Simulation summary

crystal & symmetry & system & method & calculated E$_g$ [eV] \\
\hline
(110)-oriented GaAlSb$_2$ surface & #29 & film thickness 10.6 Å & TPSS & 0.29 \\
(001)-oriented BaTeSe$_2$ surface & #15 & film thickness 7.2 Å & HSE & 1.22 \\
(010)-oriented AgCu$_5$ surface & #65 & film thickness 21.9 Å & HISS & 0.00 \\
Y$_2$C & - & thin (001)-oriented layer, ≈8 Å thick, Y → Sc substitution at the outermost Y sites & HSE & 0.00 \\